Calculated properties

[r2SCAN] zirconium zinc oxide (Zr₃ZnO) in Cmcm, (110)-oriented surface, 6.5 Å film: D(E) averaged from about 0.2 eV below to about 0.2 eV above EF = 1.035 states/eV per atom